First-principles data

In2TeSe in P63mc
functional: a calculation of effective masses (r²SCAN on HSE06's structure, without spin-orbit coupling)
avg. m_h*: 0.514 m₀
electron effective mass for density of states calculations: 0.161 m₀
electron effective mass in the lightest direction: 0.169 m₀
largest principal value of the conduction-band effective mass tensor: 0.173 m₀
vertical energy gap from the conduction band edge to the next band up: 0.65 eV
density of states effective mass of holes m_dh: 1.45 m₀

PbCd5Ti7O20 in P1
functional: DFT-LDA
volume: 10.9 Å³/atom

Li8AlN in P3m1, wavelength: 800, thickness: 10
functional: r²SCAN, from the optical spectrum
ω_p,intra: 5.13 eV

Ba3Ta6Si4O26 in P-62m
functional: r2SCAN meta-GGA
magnetic moment: 0.00 μB/atom